Ge at the Σ3 (112)[1-10] symmetric tilt grain boundary in bcc Mo, one solute atom per 0.73 nm²
functional: RPBE
remark: the same calculation in r2SCAN missed its lab check
segregation energy from a substitutional site in bulk Mo (negative if bound) (most stable site): -0.24 eV